Formula	Space group	Theory	Plasma frequency [eV]	Root mean square (RMS) electron velocity on the Fermi surface [×10⁵ m/s]	Interconnect figure of merit ρλ [×10⁻¹⁶ Ω m²]	Smallest principal plasma frequency [eV]	max. plasma freq. [eV]	Resistivity × MFP along the best axis [×10⁻¹⁶ Ω m²]
FeGa2Pt5	Cmmm	r2SCAN meta-GGA	2.48	3.65	31.4	2.20	2.68	29.1
Ag4Ga2Zn	Immm	r2SCAN meta-GGA	6.93	10.9	11.8	6.62	7.31	11.0